First-principles data

Compound; Case; Method; Remark; Energy referenced to the polar state [meV per 4-atom cell]
SnS-type monolayer of SnSiTe2 (Si and Te above, Sn and Te below); polar distortion along the in-plane diagonal, lattice fully optimized; GGA-PBEsol; not checked against measurements; 13.13